Calculated properties

the zirconium lead hydride ZrPbH3 (Cmcm, no. 63) was studied in PBEsol, where its calculated band gap equals 0.00 eV. The (11-20) face of nickel trialuminide (R-3m, no. 166) (t_film = 8.4 Å) was studied in PBEsol, where its calculated band gap equals 0.00 eV. In experiments on bulk NiAl3 (Pnma), the band gap is 0 eV (metallic, no gap).